- Zr$_4$MoC$_5$ (zirconium molybdenum carbide) (R$\bar{3}$m), Se at the C position (Se$_\text{C}$) (site 3 of 3), 20% Se doping: LDA density of states within about 0.4 eV of the Fermi energy 0.456 states/eV per atom